First-principles data

According to DD-r²SCANH with spin-orbit coupling, Ag7PS6 (space group P213) has a calculated band gap of 2.15 eV.

According to r2SCAN, the hexagonal ReOs3 (30-31) surface (space group P6_3/mmc) has a surface energy of 3.83 J m⁻².